Computed values

## AgCu4(AsO4)3 (C2/c, no. 15)
r2SCAN+U results
⟨q_Bader⟩(Ag): 0.73 e
⟨q_Bader⟩(Cu): 1.30 e
⟨q_Bader⟩(As): 2.82 e
⟨q_Bader⟩(O): -1.20 e

## MgTiRh (P4/nmm)
DFT-r2SCAN results
⟨q_Bader⟩(Mg): 1.42 e
⟨q_Bader⟩(Ti): 0.98 e
⟨q_Bader⟩(Rh): -2.39 e

## Zr3In3Al2 (P-62m, no. 189)
DFT-r2SCAN results
⟨q_Bader⟩(Zr): 1.02 e
⟨q_Bader⟩(In): -0.54 e
⟨q_Bader⟩(Al): -0.71 e

## Ba2Sc2Sb2As (I4/mmm, no. 139)
r2SCAN+rVV10 results
⟨q_Bader⟩(Ba): 1.22 e
⟨q_Bader⟩(Sc): 1.56 e
⟨q_Bader⟩(Sb): -1.84 e
⟨q_Bader⟩(As): -1.89 e

## YAu2Zn4 (P42/mnm)
DFT-r2SCAN results
⟨q_Bader⟩(Y): 1.80 e
⟨q_Bader⟩(Au): -1.34 e
⟨q_Bader⟩(Zn): 0.22 e

## RhPdP (Pnma, no. 62)
DFT-r2SCAN results
⟨q_Bader⟩(Rh): -0.07 e
⟨q_Bader⟩(Pd): 0.06 e
⟨q_Bader⟩(P): 0.02 e

## Cs2SnF6 (P-3m1, no. 164)
DFT-r2SCAN results
⟨q_Bader⟩(Cs): 0.94 e
⟨q_Bader⟩(Sn): 2.81 e
⟨q_Bader⟩(F): -0.78 e

## C4H6Cl4N2Zr (P21/c, no. 14)
r2SCAN+rVV10 results
⟨q_Bader⟩(Zr): 2.51 e
⟨q_Bader⟩(C): 0.54 e
⟨q_Bader⟩(N): -1.45 e
⟨q_Bader⟩(H): 0.13 e
⟨q_Bader⟩(Cl): -0.64 e

## Ta2Mn3Ni (R-3m, no. 166)
DFT-r2SCAN results
⟨q_Bader⟩(Ta): 0.68 e
⟨q_Bader⟩(Mn): -0.14 e
⟨q_Bader⟩(Ni): -0.93 e

## SmCoSb3 (Pbcm, no. 57)
DFT-r2SCAN results
⟨q_Bader⟩(Sm): 1.52 e
⟨q_Bader⟩(Co): -0.25 e
⟨q_Bader⟩(Sb): -0.42 e

## Ti2Te (Cmcm, no. 63)
DFT-r2SCAN results
⟨q_Bader⟩(Ti): 0.68 e
⟨q_Bader⟩(Te): -1.36 e

## K3CeY2Se6 (C2/m)
r2SCAN+rVV10 results
⟨q_Bader⟩(K): 0.80 e
⟨q_Bader⟩(Ce): 1.81 e
⟨q_Bader⟩(Y): 1.98 e
⟨q_Bader⟩(Se): -1.36 e

## La2V3Ge4 (P21/c, no. 14)
DFT-r2SCAN results
⟨q_Bader⟩(La): 1.33 e
⟨q_Bader⟩(V): 0.85 e
⟨q_Bader⟩(Ge): -1.31 e

## TlBaNpS4 (I4mm, no. 107)
r2SCAN+rVV10 results
⟨q_Bader⟩(Tl): 0.67 e
⟨q_Bader⟩(Ba): 1.54 e
⟨q_Bader⟩(Np): 2.01 e
⟨q_Bader⟩(S): -1.05 e

## Ti4CuZn (P4/mmm, no. 123)
DFT-r2SCAN results
⟨q_Bader⟩(Cu): -1.22 e
⟨q_Bader⟩(Zn): -1.11 e

## YFeO3 (P63/mmc)
r2SCAN+U results
⟨q_Bader⟩(Y): 2.25 e
⟨q_Bader⟩(Fe): 1.87 e
⟨q_Bader⟩(O): -1.37 e

## Sr2Zn3SnGe4 (P-4m2, no. 115)
DFT-r2SCAN results
⟨q_Bader⟩(Sr): 1.41 e
⟨q_Bader⟩(Zn): 0.06 e
⟨q_Bader⟩(Sn): 0.04 e
⟨q_Bader⟩(Ge): -0.77 e

## Ba2Mg4AgIn3 (P-4m2, no. 115)
DFT-r2SCAN results
⟨q_Bader⟩(Ba): 1.22 e
⟨q_Bader⟩(Mg): 1.27 e
⟨q_Bader⟩(Ag): -1.24 e
⟨q_Bader⟩(In): -2.10 e

## NiPd2Cu3 (P4/mmm, no. 123)
DFT-r2SCAN results
⟨q_Bader⟩(Ni): 0.07 e
⟨q_Bader⟩(Pd): -0.28 e
⟨q_Bader⟩(Cu): 0.17 e

## Cs7NaSi8 (Pa-3)
DFT-r2SCAN results
⟨q_Bader⟩(Cs): 0.71 e
⟨q_Bader⟩(Na): 0.80 e
⟨q_Bader⟩(Si): -0.72 e

## Cu2Ga2Al (Pmmn, no. 59)
DFT-r2SCAN results
⟨q_Bader⟩(Cu): -0.85 e
⟨q_Bader⟩(Ga): 0.10 e
⟨q_Bader⟩(Al): 1.51 e

## LaCoSi3 (I4mm, no. 107)
DFT-r2SCAN results
⟨q_Bader⟩(La): 1.48 e
⟨q_Bader⟩(Co): -0.82 e
⟨q_Bader⟩(Si): -0.22 e

## Tl3BeCl5 (I4/mcm, no. 140)
r2SCAN+rVV10 results
⟨q_Bader⟩(Tl): 0.76 e
⟨q_Bader⟩(Be): 1.72 e
⟨q_Bader⟩(Cl): -0.80 e

## Ho4FeGa12 (Im-3m, no. 229)
DFT-r2SCAN results
⟨q_Bader⟩(Ho): 1.43 e
⟨q_Bader⟩(Fe): -0.11 e
⟨q_Bader⟩(Ga): -0.47 e